We ran B2GP-PLYP-D3(BJ)//ωB97X-D3(BJ) on the gas-phase dissociation Ni(PMe3) → Ni + PMe3 (remark: not checked against measurements; the double hybrid and the other functionals disagree; a ground state's spin is unsure) and found that its D_0 is 2.35 eV. When Pbcn-phase Hf0.5Zr0.5O2 with Sc and Ta substituting 6.25% and 6.25% of the cations, respectively (fully relaxed Hf14Zr14Sc2Ta2O64 supercell, one special quasi-random structure) is calculated with DFT (LDA) (remark: not checked against measurements), the shortest axis of the pseudocubic unit cell is 4.921 Å, the length of the middle pseudocubic axis is 5.126 Å and the longest pseudocubic axis is 5.586 Å. When the isolated neutral Zn–Pb diatomic system (collision treated classically, repulsive wall only, lowest state found, as a function of relative translational energy) is calculated with scalar-relativistic CCSD(T) (remark: not checked against measurements), the diffusion cross section at 100 eV is 4.81 Å² and the diffusion cross section at 300 eV is 3.14 Å². We ran r2SCAN with a full core hole on an O atom (neighbours Ga at 1.96 Å (which has 5 O), In at 2.07 Å (5 O), In at 2.12 Å (6 O); 3.97 Å from the defect) at an O vacancy (charge 0; the missing O was bonded to 2 Ga and 1 Zn; nearest metals Zn at 1.6 Å, Ga at 1.6 Å, Ga at 1.6 Å, Ga at 3.1 Å and Ga at 3.3 Å) in amorphous In-Ga-Zn-O (In:Ga:Zn = 1:2:1) (remark: such values missed their lab check; a learned potential made the glass) and found that its O K-edge NEXAFS onset shift referenced to the same atom without the defect is -0.76 eV and its change in oxygen K-edge X-ray absorption centroid energy from that of the same atom without the defect is -0.17 eV. When an O atom (bonded to 2 Ga and 2 Zn at 1.94 to 2.10 Å) in amorphous In-Ga-Zn-O (In:Ga:Zn = 1:3:2) (quenched sample no. 3, free of defects) is calculated with LAK on r2SCAN geometries (remark: such values missed their lab check; a learned potential made the glass), the ¹⁷O quadrupolar coupling constant C_Q is 2.98 MHz. We ran ωB97M-V/SMD//B3LYP-D4 on the first intermediate in the aqueous cleavage of the Ge-O bond of GeF3-OGe(OH)3 (a cluster model of GeO2) by HF with H3O⁺ (3 further explicit waters, etchant at 1 mol/L, its parts already together, associative path; at this point: adduct) and found that its Ge-O WBO (bond to leaving group) is 0.73, its IAO atomic charge at the Ge centre is 1.91 e and its partial charge on the leaving oxygen from intrinsic atomic orbital analysis is -0.93 e. When the etch step (*Si)3SiF + HF(g) + NH3(g) → (*Si)2SiF2 + *SiH + NH3(g) (HF breaking the Si-Si back bond, with NH3 as the proton's relay) on Si(111), with one H on each top Si atom (1.15 nm² cell) is calculated with r2SCAN+rVV10 (remark: this method missed its lab check on barriers; a higher saddle may lie on the way; the saddle covers only a later part of the step), the energy barrier from the adsorbed state is 1.42 eV and the apparent activation barrier relative to the separated reactants is 0.46 eV. When the ligand transfer O* + SF4 → O-SF3* + F*, which hands F to a top Co atom (originally bonded to 5 O) on clean CoO(100) surface (1.42 nm² surface cell) is calculated with HSE06-D3(BJ)//r2SCAN+rVV10 (remark: not checked against measurements; a surface atom is also pulled from its site), the adsorption energy before reaction (negative if bound) is -1.87 eV. We ran PBEsol + dilute-defect thermodynamics with r2SCAN vibrations on antisite–interstitial pair (Si_Mo + Mo_i) in Mo3Si (trimolybdenum silicide) (space group Pm-3n) (most stable of the geometries considered) (remark: not checked against measurements) and found that its log10 c_eq (per lattice site) at 400 °C, stoichiometric composition is -43.3, its log10 of the equilibrium defect site fraction (per lattice site) at 400 °C, 0.2 at.% Mo excess is -50.2 and its log10 of the equilibrium defect site fraction (per lattice site) at 400 °C, 0.2 at.% Si excess is -36.4. We ran DFT-r2SCAN on a Zn atom (neighbours O at 1.89, 1.91 and 1.97 Å; nearest metal In at 2.92 Å; 2.59 Å from the defect) at an O vacancy (charge +2; the missing O was bonded to 1 In and 3 Zn; nearest metals Zn at 2.2 Å, Zn at 2.6 Å, In at 2.7 Å, Zn at 2.7 Å and Zn at 3.3 Å) in amorphous In-Ga-Zn oxide (In:Ga:Zn = 3:1:1) (remark: not checked against measurements; a learned potential made the glass; without the cell's charged background, about 0.2 eV higher per unit of positive charge; with the core hole its sign may differ) and found that its initial-state ΔBE(Zn 1s) vs. the Zn mean in the defect-free film is 1.10 eV and its initial-state Zn 1s core-level shift (CLS) from the same atom's binding energy in the pristine structure is 1.00 eV. When a 3-atom Ag cluster on Cu(100) (lowest form found, unreacted with the surface) is calculated with r2SCAN+rVV10 (remark: this method missed its lab check), the energy gain per atom on clustering of isolated adatoms (positive if clustering is favourable) is 0.17 eV, the reaction energy for cluster(N) → cluster(N−1) + isolated adatom, all adsorbed is 0.28 eV, the formation energy per atom relative to the bulk metal is 0.17 eV and the per-atom atomisation energy of the adsorbed cluster into gas-phase atoms, leaving the clean slab is 3.00 eV. We ran r2SCAN+rVV10//rev-vdW-DF2 on the reaction Mo(OH)* + H* → Mo* + H2O* on Si-terminated hexagonal MoSi2(10-11) (remark: the same calculation in rev-vdW-DF2 missed its lab check; the saddle is only one stage's, and another may be higher; DFT didn't follow the whole path) and found that its activation energy relative to the separately adsorbed reactants is 1.99 eV. We ran DFT-r2SCAN on a suspended (001)-oriented film, 0.35 nm in thickness, of Ni2Si (dinickel silicide) (space group Pnma) (atomic layers: 6, termination: Ni on Si (both surfaces), as-cut outer layer spacing: 0.64 Å) (remark: this method missed its lab check on elements' work functions) and found that its workfunction ϕ is 4.51 eV. When an F atom (in C4F5; bonded to C; F-C 1.30 Å) of reacted hexafluorobutadiene (split into F (on Ir) and C4F5 (on Ir and O)) on Ir(111)-(2×2) with 0.25 ML of O in fcc sites (surface concentration Γ = 0.98 nm⁻²) is calculated with r2SCAN ΔSCF on r2SCAN+rVV10 geometries (remark: its lab check passed, but had no case like this; other products may be lower), the F 1s core-level binding energy relative to E_F (calibrated against one experimental peak) is 686.64 eV. We ran DD-PBE0 on HSE06 geometries on a complex of hydrogen at an interstitial site and oxygen at an interstitial site (H_i–O_i) in 4H-carborundum (4H polytype, charge 0, spin 1/2, about C1 symmetry, nucleus: Si with 4 C at 1.87 to 1.90 Å, 2.75 Å from the atom with the most spin) (remark: this charge is never the stable one; the isotropic part lacks core polarization) and found that its Fermi-contact hyperfine coupling a for silicon-29 is 2.61 MHz and its anisotropic part b of the silicon-29 hyperfine interaction (where A∥ = a + 2b) is -2.36 MHz. When the isolated neutral Y–Sb diatomic system (lowest-energy state found, classical scattering from the repulsive branch, Sb incident on Y at rest, as a function of laboratory energy) is calculated with scalar-relativistic r2SCAN (remark: not checked against measurements), the S_n at 237 eV is 640 eV Å², the S_n at 711 eV is 1180 eV Å², the S_n at 2370 eV is 2160 eV Å² and the S_n at 7109 eV is 3440 eV Å².